| Compound | Space group | System | Functional | Remark | Result |
|---|---|---|---|---|---|
| oxygen-deficient Mg-doped rutile TiO2 (1 Ti-site Mg and 1 O vacancy in 8 f.u.) | - | lowest arrangement found, (110) film at +2% biaxial strain, space group P1, the ideal rutile cell's axes a ≤ b, single domain at 0 K and fixed strain | r²SCAN+rVV10 with PBEsol's Born charges and ε∞ | this method missed its lab check; for one orientation of the dopants; the cell is polar, so this may be a frozen ferroelectric's response; undoped rutile TiO2 comes out much too soft | permittivity between fields of ±1 MV/cm (normal to the film) 49.0; polarization induced by 1 MV/cm (normal to the film, in the stiffer sense) 4.16 μC/cm²; energy density stored at 1 MV/cm (normal to the film, in the stiffer sense) 2.05 J/cm³ |
| ruthenium monosilicide | #221 | B bound to the Ru vacancy, B next to 2 Si and 4 Ru, host Si displaced off the lattice sites | r2SCAN | not checked against measurements | binding energy of interstitial B to the vacancy (positive if they attract, without zero-point energy) 0.69 eV; binding energy of interstitial B to the vacancy (positive if they attract, with zero-point energy) 0.70 eV |
| splitting of surface-bound Mo(N(CH3)2)4 into the adsorbates Mo(CH3NCH2)(N(CH3)2)3 and H on the (110) face of molybdenum carrying 24.0 preadsorbed boron atoms per nm² | - | 1.75 nm² cell | optB88-vdW//rev-vdW-DF2 | the same calculation in rev-vdW-DF2 missed its lab check on clean surfaces' barriers; the search may have missed a lower arrangement of the layer | activation barrier from the adsorbed reactant 0.97 eV; reverse activation barrier from the separately adsorbed products 2.10 eV; energy of the transition state relative to the gas-phase reactant -3.31 eV |
| monoclinic zirconia | - | O_i–Si_Zr, in its lowest form at each charge | HSE06 | the supercell may bias an open shell's anisotropy; not checked against measurements | change in formation energy at a hydrostatic volume change of -1.5% (charge +1, Fermi level at the valence band top) -2 meV; change in formation energy at a hydrostatic volume change of +1.5% (charge +1, Fermi level at the valence band top) -13 meV; change in formation energy at -2% biaxial strain in the (001) plane (charge +1, Fermi level at the valence band top) -383 meV; change in formation energy at +2% biaxial strain in the (001) plane (charge +1, Fermi level at the valence band top) 193 meV; change in formation energy at -1% strain under uniaxial stress along [100] (charge +1, Fermi level at the valence band top) -71 meV; change in formation energy at +1% strain under uniaxial stress along [100] (charge +1, Fermi level at the valence band top) 71 meV |
| the aqueous equilibrium [Ti(OH)4(H2O)2] + C7H5NO4 ⇌ [TiO(C7H3NO4)(H2O)3] + 2 H2O | - | ligand, in any protonation state: dipicolinate | ωB97M-V/SMD//B3LYP-D4 with no outer waters | not checked against measurements, and ωB97M-V/SMD's mean absolute error on binding constants is 8.1 log units | log10 of the equilibrium constant at 25 °C 15.4; standard Gibbs energy of reaction at 25 °C -88.1 kJ/mol |
| the gas-phase dissociation SiMe3(O2CH) → SiMe2(O2CH) + CH3 | - | - | CCSD(T)//ωB97X-D3(BJ) | not checked against measurements | bond dissociation energy at 0 K 3.94 eV |
| free-standing monolayer h-BN hosting O at one B site beside one missing N atom | - | - | HSE06 | the same atoms are lower as another defect; a charge is only barely stable; such values missed their lab check | transition level above valence band (+1/0) 0.08 eV; transition level relative to the vacuum level (+1/0) -6.48 eV |
| amorphous 1:2:1 indium-gallium-zinc oxide | - | O atom (bonded to 1 In and 2 Ga; 2.51 Å from the defect) at interstitial H (charge -1; as H on metal; nearest metals In at 1.8 Å, Ga at 2.2 Å, Ga at 2.7 Å, Zn at 3.1 Å and In at 3.1 Å) | r2SCAN | not checked against measurements; a learned potential made the glass; usually not the lowest form at this charge; without the cell's charged background, about 0.2 eV higher per unit of positive charge; with the core hole its sign may differ | initial-state O 1s binding-energy shift (relative to its element's mean in the defect-free film) -0.09 eV; initial-state O 1s binding-energy shift (relative to the same atom without the defect) -0.27 eV |
| Ir(111) with a quarter monolayer of O adsorbed at fcc hollows in a (2×2) pattern | - | surface Ir atom (bonded to 9 Ir, and to Cl of the adsorbate; 1.2 Å below the adsorbate-free surface's top heavy atom; one of 2 alike) beside reacted PCl3 (split into Cl2P (on Ir and O) and Cl (on Ir)), coverage 0.98 per nm² | r²SCAN on r²SCAN+rVV10 geometries | other products may be lower | Bader charge of Ir (ground state) 0.06 e; Bader charge of Ir (with the core hole, counting its charge) -0.10 e; range of the initial-state Ir 4f7/2 shifts over the like atoms (highest less lowest) 0.17 eV |
| gas-phase reaction Al(CH3CH(CH3)O)(C2H5)2 → Al(CH3CH(CH3)O)(C2H5)(CH2) + CH3 | - | - | a collision-limit estimate on r²SCAN-D4//PBE0-D3(BJ) with Lindemann falloff | not checked against measurements | log10 of an upper bound on the rate constant in s⁻¹ (300 °C, in 100 Pa of N2) -9.3 |
| HCl adsorption on Ge(100)-2×1 with a single Cl on each atom of every dimer | - | coverage 0.78 per nm², intact | r²SCAN+rVV10 | - | deformation energy of the surface 0.00 eV; deformation energy of the adsorbate 0.00 eV; interaction energy of the deformed adsorbate and surface -0.16 eV; nonlocal dispersion term of the adsorption energy -0.08 eV; zero-point energy change on adsorption 0.02 eV; highest harmonic wavenumber of the adsorbate 2928 cm-1 |
| aluminum nitride | - | O_N–C_N, in its lowest form at each charge | DD-r²SCAN | not checked against measurements | lowest principal value of the elastic dipole (positive if it expands the crystal) (charge +1, Fermi level at the valence band top) 1.3 eV; middle principal value of the elastic dipole (positive if it expands the crystal) (charge +1, Fermi level at the valence band top) 3.1 eV; highest principal value of the elastic dipole (positive if it expands the crystal) (charge +1, Fermi level at the valence band top) 7.1 eV |
| 180° polarization domain wall on (10-10) in wurtzite-structure Al0.250Ga0.750N | - | the zigzag inversion boundary IDB*, one random arrangement of 216 sites | LDA on r²SCAN+rVV10 geometries | not checked against measurements | wall energy 326 mJ/m²; mean barrier for the wall to move one step, held flat 558 mJ/m² |
| AlF3 on Rh(111) | - | - | rev-vdW-DF2 | - | shortest bond from adsorbate Al to surface Rh 2.55 Å; shortest bond from adsorbate F to surface Rh 2.31 Å; longest Al-F bond length within the adsorbate 1.73 Å |
| gaseous La(dmamp)3 | - | dmamp: 1-dimethylamino-2-methyl-2-propoxo | PBE0-D3(BJ) | - | shortest La-O distance (centre to ligand) 2.240 Å; longest La-O distance (centre to ligand) 2.255 Å; shortest La-N distance (centre to ligand) 2.715 Å; longest La-N distance (centre to ligand) 2.843 Å; intrinsic atomic orbital charge on the central La 1.18 e; Bader charge on the central La 2.17 e |
| σ-AlTa2 | #136 | - | rev-vdW-DF2 | - | highest phonon frequency, without LO-TO splitting 387 cm-1; zero-point energy 0.034 eV/atom; vibrational entropy at 298 K per mole of formula units 97.6 J/(mol K) |
| amorphous 2:1:1 indium-gallium-zinc oxide | - | O atom (bonded to 3 In; 2.88 Å from the defect) at an O vacancy (charge +2; the missing O was bonded to 3 In and 1 Zn; nearest metals In at 2.4 Å, Zn at 2.5 Å, In at 2.6 Å, In at 2.6 Å and In at 3.4 Å) | LAK on r²SCAN geometries | such values missed their lab check; a learned potential made the glass | quadrupole coupling C_Q of ¹⁷O 6.06 MHz |
| a-Al2O3-coated a-In3GaZn2O8 | - | O atom (bonded to 1 H at 1.00 Å, 1 Al at 2.04 Å and 2 In at 2.16 to 2.48 Å; bonded to the added H; 0.7 Å into the amorphous In3GaZn2O8 from the interface) at an O vacancy with added 2 H (charge +3; spin moment 1 μB; 1.9 Å into the amorphous In3GaZn2O8 from the interface) in a stack | HSE06 ΔSCF | atoms' shifts narrowly missed their lab check; one small model of the interface; the mean of any spin-split line; includes a wider rearrangement of the stack; the passivant doesn't stay bonded at the defect | core-level O 1s binding-energy shift (relative to the mean line inside the amorphous In3GaZn2O8 without the defect) 1.70 eV |
| wurtzite Zn0.67Mg0.33O with 2.08% of the anions replaced by S | - | stress-free, one quasi-random Zn32Mg16O47S cell, single domain | r²SCAN+rVV10 | this method missed its lab check | piezoelectric constant d33 15.5 pm/V; piezoelectric constant d31 -7.1 pm/V; piezoelectric constant d15 -11.2 pm/V; piezoelectric constant d33,f of a clamped film (along c) 7.58 pm/V |
| amorphous SiBCN with 8% H (modelled as Si28B24N54C8H10) | - | reaction B-C + NH3 → B-NH2 + H-C of one molecule with one B-C bond, at one 1.55 Å bond picked as typical, with the attacked B bonded to 2 N and 1 C, and the leaving C to 2 B and 2 Si at angles of 99°, 111° and 118° to the bond | rev-vdW-DF2 on r²SCAN+rVV10 geometries | the same calculation in r2SCAN+rVV10 missed its lab check on reaction energies; the glass is a bond-switching model; this glass's gap and easiest reactions may be those of defects | reaction energy (from the free gas and the empty glass, negative if favourable) 0.05 eV |
| gas-phase negative ion formation via e⁻ + SnCl2Br → SnCl2 + Br⁻ | - | - | B2GP-PLYP-D3(BJ)//ωB97X-D3(BJ) | not checked against measurements | thermochemical threshold energy at 0 K -1.95 eV |
| amorphous 1:1:2 indium-gallium-zinc oxide | - | In atom (bonded to 5 O; 3.66 Å from the defect) at interstitial H (charge +1; as a hydroxyl; nearest metals Ga at 2.3 Å, Zn at 2.4 Å, Zn at 2.5 Å, Zn at 2.6 Å and In at 3.1 Å) | LAK on r²SCAN geometries | such values missed their lab check, which had only other elements; a learned potential made the glass; the sign means little, as η is near 1 | quadrupole coupling C_Q of ¹¹⁵In 84 MHz |
| wurtzite Al0.67Sc0.33N(0001) capacitor with short-circuited Pd(111) electrodes | - | 8 cation planes thick, ordered alloy with zigzag chains of the rarer cation, fcc Pd strained to fit the film, abrupt single-domain model | TASK on r²SCAN+rVV10 geometries | the same calculation in HSE06 missed its lab check | electron barrier (interface that the polarization points away from) 2.54 eV; electron barrier (interface that the polarization points toward) 2.22 eV; hole barrier (interface that the polarization points away from) 1.33 eV; hole barrier (interface that the polarization points toward) 1.65 eV |
| reaction Ru(dmpd)* → Ru* + dmpd* on Ru(10-15) | - | dmpd: 2,4-dimethylpentadienyl | r²SCAN+rVV10//rev-vdW-DF2 | the same calculation in rev-vdW-DF2 missed its lab check; an earlier saddle may be higher | activation barrier from the adsorbed reactant 0.26 eV |
| IGZO | #10 | Mn_Ga, with its cations ordered, net spin 4 μB at charge 0 and 5 μB at charge -1 | HSE06 | from an extrapolated curve; such barriers missed their lab check, and real ones can be far lower | Marcus capture barrier (electron capture at charge 0) 0.29 eV; classical capture barrier from the configuration-coordinate curves (hole capture at charge -1) 0.44 eV; Marcus capture barrier (hole capture at charge -1) 0.37 eV |
| monoclinic hafnium oxide | - | N_i–H_i, charge +1, spin 1/2, about C1 symmetry, nucleus: O with 4 Hf at 2.15 to 2.27 Å, 2.58 Å from the atom with the most spin | r²SCAN on HSE06 geometries | this charge is never the stable one; in a test radical the isotropic part was over 25% off the all-electron value | isotropic ¹⁷O hyperfine coupling a -18.3 MHz; axial ¹⁷O hyperfine coupling b (A∥ = a + 2b) -7.00 MHz |
| L10 CdPt | - | r2SCAN structure | HSE06 + Boltzmann transport with a constant mean free path | the same calculation in r2SCAN missed its lab check; the mean Hall coefficient's sign depends on the scattering that is assumed | ordinary weak-field Hall coefficient at 295 K (negative if electron-like) (field along a) -0.649 ×10⁻¹⁰ m³/C; ordinary weak-field Hall coefficient at 295 K (negative if electron-like) (field along c) 3.12 ×10⁻¹⁰ m³/C; ordinary weak-field Hall coefficient at 295 K (negative if electron-like) (averaged over directions) 0.609 ×10⁻¹⁰ m³/C |
| hydroxylated α-Al2O3(0001) surface with 15.3 bridging OH groups per nm² | - | band of the O-H stretch of OH bonded to two Al (the higher in wavenumber of 2 such; 2 modes per cell) at the reacting site before the step O-H* + Hf(OMe)4 → O-Hf(OMe)3* + MeOH, 1.4 nm² cell | rev-vdW-DF2 | such values missed their lab check in r2SCAN+rVV10 | harmonic wavenumber (intensity-weighted mean) 3731 cm-1 |
| H-terminated 4H-SiC(000-1) (one H per surface C atom) | - | etch step (*Si)3CH + HCl(g) → (*Si)2CH2 + *SiCl (HCl breaking the C-Si back bond), 0.98 nm² cell | RPBE//r²SCAN+rVV10 | not checked against measurements; on the hexagonally stacked one of this polytype's two terraces | adsorption energy before reaction (negative if bound) 0.06 eV |
| Al2O3 on In0.5Ga0.5As(110) | - | O atom (bonded to 3 Al at 1.71 to 1.85 Å; 5.3 Å into the amorphous Al2O3 from the interface) in a stack | PBEsol ΔSCF on HSE06 geometries | atoms' shifts narrowly missed their lab check; one small model of the interface; the alloy is an ordered stand-in | core-level O 1s binding-energy shift (relative to the mean line inside the amorphous Al2O3) -0.07 eV; initial-state part of the O 1s shift (relative to the mean line inside the amorphous Al2O3) -0.06 eV; final-state (screening) part of the O 1s shift (relative to the mean line inside the amorphous Al2O3) -0.01 eV |
| AlB2-type LuB2 | P6/mmm | r2SCAN structure | r²SCAN + Boltzmann transport with a constant mean free path | this method missed its lab check; the bands' parts of the mean Hall coefficient nearly cancel, so unequal scattering could change even its sign | apparent carrier density from the size of the mean Hall coefficient at 295 K 79.5 ×10²² cm⁻³; Hall mobility at 295 K per nm of mean free path 0.0719 cm²/(V s) |
| gallium nitride | - | Mo_Ga, charge +3, no free-carrier scattering, 1e20 defects/cm³ | r²SCAN + T-matrix and Boltzmann transport | this method missed its lab check on dopants that give free carriers; the defect's scattering is probably a little low | mean phonon-defect scattering rate (1 THz) 0.065 ns⁻¹; mean phonon-defect scattering rate (1.5 THz) 0.35 ns⁻¹; mean phonon-defect scattering rate (2 THz) 1.2 ns⁻¹; mean phonon-defect scattering rate (3 THz) 7.3 ns⁻¹; mean phonon-defect scattering rate (4 THz) 40 ns⁻¹; mean phonon-defect scattering rate (6 THz) 83 ns⁻¹ |